Calculated properties

r2SCAN gives YPt2Cu (space group P4/mmm, #123) a V/N of 17 Å^3/atom.